Task: estimate the OFR2 result for Hf5Mo2 in I4/mmm.
Answer: electronic DOS in a window of about ±0.2 eV centered on the Fermi energy 1.185 states/eV per atom

Task: estimate the PBEsol result for OSeTi in P31, no. 144.
Answer: bulk elastic modulus 15 GPa

Task: estimate the MACE-MPA-0 (machine-learned potential) result for TmCsTe2 in R-3m.
Answer: volume 39 Å3/atom

Task: estimate the LDA (VWN) result for USiS in P4/nmm (+2.4% biaxial strain in the (001) plane).
Answer: electronic DOS in a window of about ±0.2 eV centered on the Fermi energy 1.808 states/eV per atom, near-EF spin polarization 65.80 % and maximum site-projected spin moment 1.451 Bohr magnetons